Calculated properties

1. ordered HfS1.4Se0.6, Br_S (site 6 of 7) in a sheet, substitution level 1/14: DFT (r2SCAN) calculated widest gap near the Fermi level 1.287 eV, calculated gap between filled and empty levels 0.000 eV
2. HfSTe (P2_1/m), neutral v_Hf, simulation box of 24 atoms: optB88-vdW calculated widest gap near the Fermi level 0.693 eV, calculated gap between filled and empty levels 0.693 eV